According to r²SCAN, cubic Laves phase YNi2 has a √⟨v_F²⟩ of 3.71 10⁵ m/s, an a-axis plasma frequency of 2.97 eV, a plasma frequency ωp along b of 2.97 eV and a c-axis plasma energy ħω_p of 2.97 eV.

At the r²SCAN level, NbS2 (C2/m) shows a √⟨v_F²⟩ of 3.66 10⁵ m/s, an a-axis plasma frequency of 1.85 eV, a plasma frequency ωp along b of 3.78 eV, a c-axis plasma energy ħω_p of 1.89 eV and a r2SCAN mean in-plane plasma frequency ωp,∥ of 2.99 eV.

According to r²SCAN, TaSi2 (Fddd) has a √⟨v_F²⟩ of 6.19 10⁵ m/s, an a-axis plasma frequency of 3.18 eV, a plasma frequency ωp along b of 4.75 eV and a c-axis plasma energy ħω_p of 3.83 eV.

According to r²SCAN, the rhenium germanide ReGe2 (C2/m, no. 12) has a √⟨v_F²⟩ of 2.34 10⁵ m/s, an a-axis plasma frequency of 1.63 eV, a plasma frequency ωp along b of 1.45 eV and a c-axis plasma energy ħω_p of 2.44 eV.

According to r²SCAN, the cesium mercury zinc fluoride CsHgZnF6 (P4_2/mmc, no. 131) has a √⟨v_F²⟩ of 3.73 10⁵ m/s, an a-axis plasma frequency of 2.65 eV, a plasma frequency ωp along b of 2.65 eV and a c-axis plasma energy ħω_p of 2.51 eV.

According to r²SCAN, Hf5CN4 (I4/m, no. 87) has a √⟨v_F²⟩ of 9.35 10⁵ m/s, an a-axis plasma frequency of 7.12 eV, a plasma frequency ωp along b of 7.12 eV and a c-axis plasma energy ħω_p of 7.96 eV.

At the r²SCAN level, the silver sulfide AgS (F-43m, no. 216) shows a √⟨v_F²⟩ of 5.03 10⁵ m/s, an a-axis plasma frequency of 5.26 eV, a plasma frequency ωp along b of 5.26 eV and a c-axis plasma energy ħω_p of 5.26 eV.

According to r²SCAN, intermetallic Cu3Ag (P4/nmm, no. 129) has a √⟨v_F²⟩ of 11.39 10⁵ m/s, an a-axis plasma frequency of 8.73 eV, a plasma frequency ωp along b of 8.73 eV and a c-axis plasma energy ħω_p of 8.38 eV.

At the r²SCAN level, η-Ti4Zn2N shows a √⟨v_F²⟩ of 1.26 10⁵ m/s, an a-axis plasma frequency of 1.56 eV, a plasma frequency ωp along b of 1.56 eV and a c-axis plasma energy ħω_p of 1.56 eV.

According to r²SCAN, the rhenium silicide ReSi2 (I4/mmm, no. 139) has a √⟨v_F²⟩ of 7.23 10⁵ m/s, an a-axis plasma frequency of 5.37 eV, a plasma frequency ωp along b of 5.37 eV and a c-axis plasma energy ħω_p of 8.18 eV.

At the r²SCAN level, intermetallic AgAuZn2 (Fm-3m, no. 225) shows a √⟨v_F²⟩ of 14.87 10⁵ m/s, an a-axis plasma frequency of 9.28 eV, a plasma frequency ωp along b of 9.28 eV and a c-axis plasma energy ħω_p of 9.28 eV.

According to r²SCAN, intermetallic CaCu2Ga8 (I4/mmm, no. 139) has a √⟨v_F²⟩ of 9.24 10⁵ m/s, an a-axis plasma frequency of 6.30 eV, a plasma frequency ωp along b of 6.30 eV and a c-axis plasma energy ħω_p of 4.17 eV.

At the r²SCAN level, intermetallic MgGa3 (Pm-3m, no. 221) shows a √⟨v_F²⟩ of 13.97 10⁵ m/s, an a-axis plasma frequency of 9.71 eV, a plasma frequency ωp along b of 9.71 eV and a c-axis plasma energy ħω_p of 9.71 eV.

At the r²SCAN level, the platinum germanide PtGe2 (Pnnm, no. 58) shows a √⟨v_F²⟩ of 6.17 10⁵ m/s, an a-axis plasma frequency of 5.15 eV, a plasma frequency ωp along b of 3.91 eV and a c-axis plasma energy ħω_p of 3.89 eV.

According to r²SCAN, the copper telluride Cu5Te4 (P-3m1, no. 164) has a √⟨v_F²⟩ of 4.33 10⁵ m/s, an a-axis plasma frequency of 3.15 eV, a plasma frequency ωp along b of 3.15 eV and a c-axis plasma energy ħω_p of 1.95 eV.

According to r²SCAN, intermetallic Cu2Au (Cmmm, no. 65) has a √⟨v_F²⟩ of 10.69 10⁵ m/s, an a-axis plasma frequency of 7.61 eV, a plasma frequency ωp along b of 8.19 eV and a c-axis plasma energy ħω_p of 7.54 eV.

According to r²SCAN, antifluorite Rh2As has a √⟨v_F²⟩ of 8.32 10⁵ m/s, an a-axis plasma frequency of 6.34 eV, a plasma frequency ωp along b of 6.34 eV and a c-axis plasma energy ħω_p of 6.34 eV.

At the r²SCAN level, Nb3WTe6Se2 (Imm2, no. 44) shows a √⟨v_F²⟩ of 2.63 10⁵ m/s, an a-axis plasma frequency of 2.21 eV, a plasma frequency ωp along b of 0.57 eV, a c-axis plasma energy ħω_p of 3.04 eV and a r2SCAN mean in-plane plasma frequency ωp,∥ of 2.66 eV.

At the r²SCAN level, DyNiGa4 (Cmcm) shows a √⟨v_F²⟩ of 7.07 10⁵ m/s and an intermediate plasma frequency ωp normalized to the smallest ωp of 1.4.

At the r²SCAN level, Heusler Ni2ZnGe shows a √⟨v_F²⟩ of 7.02 10⁵ m/s, an a-axis plasma frequency of 6.94 eV, a plasma frequency ωp along b of 6.94 eV and a c-axis plasma energy ħω_p of 6.94 eV.

According to r²SCAN, intermetallic Hg3Cd3In (I4mm, no. 107) has a √⟨v_F²⟩ of 12.71 10⁵ m/s.

According to r²SCAN, the palladium germanide PdGe (Cmcm, no. 63) has a √⟨v_F²⟩ of 7.90 10⁵ m/s, an a-axis plasma frequency of 5.88 eV, a plasma frequency ωp along b of 4.79 eV and a c-axis plasma energy ħω_p of 6.69 eV.

At the r²SCAN level, CrB-type ScSi shows a √⟨v_F²⟩ of 4.84 10⁵ m/s, an a-axis plasma frequency of 2.37 eV, a plasma frequency ωp along b of 2.92 eV and a c-axis plasma energy ħω_p of 5.92 eV.

According to r²SCAN, the nickel titanium telluride Ni2TiTe2 (Pmma, no. 51) has a √⟨v_F²⟩ of 3.19 10⁵ m/s, an a-axis plasma frequency of 2.78 eV, a plasma frequency ωp along b of 3.54 eV and a c-axis plasma energy ħω_p of 0.62 eV.